Computed values

Bi₂Au₃Pd₂ (P1̄, no. 2)
functional: r²SCAN
NN Au–Au separation: 2.75 Å
shortest Pd–Bi distance: 2.83 Å

Rh3Si7 (Im-3m)
functional: r²SCAN
NN Si–Si separation: 2.36 Å
shortest Rh–Si distance: 2.45 Å

Mg2Pt3Al (Cmmm)
functional: r²SCAN
shortest Pt–Al distance: 2.62 Å
shortest Mg–Pt distance: 2.65 Å

Sc2NiIn2Sn4 (Cmmm)
functional: r²SCAN
shortest Ni–In distance: 2.66 Å
shortest Ni–Sn distance: 2.66 Å
NN Sn–Sn separation: 2.98 Å
shortest Sc–Sn distance: 3.04 Å